[r2SCAN meta-GGA] fcc Cu Σ9 (221)[1-10] symmetrical tilt grain boundary with Ti impurity, 0.77 nm² per solute atom (remark: this method missed its lab check): lowest segregation energy, referenced to a substitutional site in bulk Cu (negative values favour segregation) = -0.23 eV